Calculated properties

When C1 Si3 in #160 (+1.2% biaxial strain in the (0001) plane) is calculated with r²SCAN, the average DOS within approximately ±0.2 eV of the Fermi level is 0.152 states/eV per atom and the mean carrier speed at the Fermi energy is 5.835 10⁵ m/s.
When PbSnBi2 in R3m is calculated with PBE+D3(BJ)+SOC (remark: doubtful: the k-mesh, or the interpolation on it, may be too coarse), the average DOS within approximately ±0.2 eV of the Fermi level is 0.563 states/eV per atom and the mean carrier speed at the Fermi energy is 7.773 10⁵ m/s.
We ran DFT-LDA on FeCoNi2B2 in Fmm2 (+1.5% shear strain between [100] and [010]) and found that its total magnetic moment per atom is 0.57 μB per atom.
When Ge3 Si1 in #115 (+2% uniaxial strain along [001]) is calculated with GGA-PBEsol (remark: without LO-TO splitting), the maximum zone-center phonon frequency (no LO-TO splitting) is 393 cm⁻¹.